{"formula": "amorphous InGaZnO4 (cooled at 270 K/ps)", "case": "Zn atom (bonded to 4 O; 3.99 Å from the defect) at an O vacancy (charge 0; the missing O was bonded to 1 In and 2 Ga; nearest metals Ga at 1.4 Å, Ga at 1.5 Å, In at 2.3 Å, In at 3.3 Å and In at 3.7 Å)", "xc": "r²SCAN", "remark": "such values missed their lab check; a learned potential made the glass; includes a lasting rearrangement of the glass", "electric quadrupole interaction constant C_Q(⁶⁷Zn) [MHz]": 33.3, "EFG tensor asymmetry": 0.84}
{"formula": "non-crystalline In–Ga–Zn oxide with [In]:[Ga]:[Zn] = 1:1:4", "case": "Zn atom (bonded to 4 O; 2.62 Å from the defect) at interstitial H (charge -1; as H on metal; nearest metals In at 1.8 Å, Ga at 2.4 Å, Zn at 2.6 Å, Zn at 2.7 Å and Ga at 3.3 Å)", "xc": "LAK on r2SCAN geometries", "remark": "such values missed their lab check; a learned potential made the glass; usually not the lowest form at this charge", "electric quadrupole interaction constant C_Q(⁶⁷Zn) [MHz]": 17.4}
{"formula": "non-crystalline In–Ga–Zn oxide with [In]:[Ga]:[Zn] = 3:1:2", "case": "Zn atom (bonded to 4 O; 3.73 Å from the defect) at an O vacancy holding one H (charge -1; as H on metal; the missing O was bonded to 1 In, 1 Ga and 2 Zn; nearest metals Zn at 1.9 Å, Ga at 1.9 Å, Zn at 2.4 Å, In at 3.2 Å and Ga at 3.4 Å)", "xc": "r²SCAN", "remark": "such values missed their lab check; a learned potential made the glass; it may ionize in a larger cell; metals trap two of the electrons, and in HSE06 such forms are almost never as stable as charge +1", "electric quadrupole interaction constant C_Q(⁶⁷Zn) [MHz]": 17.1, "EFG tensor asymmetry": 0.53}